First-principles data

| Formula | Space group | Case | Method | Remark | Result |
|---|---|---|---|---|---|
| Ga2PSb | P3m1 | -2% biaxial strain in the (0001) plane | SevenNet-0 (machine-learned potential) | - | mean atomic volume 24.2 Å³ per atom |
| Au2ZnHfS4 | I-42m, No. 121 | - | DFT-r2SCAN | - | mean atomic volume 22.3 Å³ per atom |
| ordered Sn0.1Ge0.9 | Imm2, No. 44 | - | GFN1-xTB (tight binding) | - | D(E) averaged from about 0.2 eV below to about 0.2 eV above E_F 0.027 states/eV per atom |
| ordered CoGe0.25Si0.75 | R3, No. 146 | biaxially strained by +1% in the (0001) plane | DFT-PBEsol | - | a-axis lattice constant 6.334 Å; unit-cell edge length c 7.674 Å; density 7.336 g/cm^3; mean nearest-neighbour distance 2.318 Å; shortest Co–neighbor distance in the first coordination shell 2.310 Å; largest Co–ligand distance in the first coordination shell 2.775 Å |
| TaCrC2 | R-3m, No. 166 | - | DFT-PBE | doubtful: it includes the strain energy of another functional's geometry | enthalpy of formation -0.22 eV per atom |
| YGa2 | P6/mmm, No. 191 | - | DFT-PBE | - | D(E) averaged from about 0.2 eV below to about 0.2 eV above E_F 0.418 states/eV per atom; Fermi-surface average of v_F 6.359 10⁵ m/s; direction-averaged Drude plasma frequency 4.785 eV; basal-plane Drude plasma energy ħω_p 5.050 eV; free-carrier plasma energy in the c direction 4.205 eV; ⟨ρλ⟩ (orientational average) 14.87 10⁻¹⁶ Ω m² |
| Pt3PdGeSi3 | Pm, No. 6 | (010)-plane biaxial strain: +1%, cell clamped out of plane | AM05 | - | D(E) averaged from about 0.2 eV below to about 0.2 eV above E_F 0.248 states/eV per atom; elastic strain energy 3.551 meV atom⁻¹; average in-plane stress (σ_xx + σ_yy)/2 (tensile > 0) 3.838 GPa |
| YGaO3 | P63/mmc | - | rSCAN | - | hole effective mass m_h* harmonically averaged over directions 1.184 m₀ |